Computed values

At the RPBE level, In3AlGa2P3As3 [Cm, no. 8] shows an electron effective mass of 0.06 m_0.